{"formula": "the gas-phase reaction Rh(Me-amd)(CO)2 → Rh(CO)2 + Me-amd", "case": "Me-amd: N,N'-dimethylacetamidinato", "xc": "PBE0-D3(BJ)", "r(Rh-N), leaving ligand, reactant geometry [Å]": 2.067, "total WMBO to the leaving ligand": 0.77, "total Bader charge of the departing ligand in the reactant complex [e]": -0.40, "vertical bond dissociation energy, electronic energy only [kJ mol⁻¹]": 432}